Calculated properties

DFT-HSE06 run on C-for-Si substitution in the near-interface region of SiO2 on polar-oriented 4H-SiC, amorphous SiO2 on 4H-SiC(000-1) (C face), interface no. 2, 1.3 Å from the interface into the SiO2, site with 4 O nearest neighbours (remark: one site in one model) finished: net spin moment (charge state 0) = 0.00 μB, length of the C atom's shortest bond, to O (charge state 0) = 1.369 Å, intrinsic atomic orbital (IAO) charge of the C atom (charge state 0) = 0.77 e